galena (PbS) in Fm-3m by GW (G0W0@PBE) => computed energy band gap 0.61 eV; vs experiment: band gap = 0.4 eV (bulk)
BaAlGeH in P3m1 by hybrid DFT (HSE06) => computed energy band gap 1.18 eV